At the GFN1-xTB (tight binding) level, PbSi3C4 in Amm2 (Imm2 order) shows a relative energy E_rel (reference: Amm2 ordering) of 0.006 meV atom⁻¹.

At the PW91 level, Al3As4B in Amm2, orthorhombic (ordered variant in Imm2) (remark: doubtful: it includes the strain energy of another functional's geometry) shows a relative energy E_rel (reference: Amm2 ordering) of -0.018 meV atom⁻¹.